Compound; System; Method; Local moment μ_F (within atomic spheres, t = 7.82 fs) [Bohr magnetons]; Local moment μ_F (within atomic spheres, t = 15.06 fs) [Bohr magnetons]; Local moment μ_F (within atomic spheres, t = 24.56 fs) [Bohr magnetons]; Local moment μ_F (within atomic spheres, t = 35.47 fs) [Bohr magnetons]; Local moment μ_F (within atomic spheres, t = 49.54 fs) [Bohr magnetons]; Local moment μ_F (within atomic spheres, t = 64.84 fs) [Bohr magnetons]
fluorinated bixbyite In2O3(111), with 3.4 bridging F per nm²; recoil ejection of F from the surface, kick 25° from the outward normal at a random open azimuth to the F atom, which has 2 F-In bonds to the surface and is outermost, 1.78 nm² cell at 0 K, one trajectory after a recoil of 6.572 eV; r2SCAN molecular dynamics; 0.00; 0.00; 0.00; 0.24; 0.40; 0.48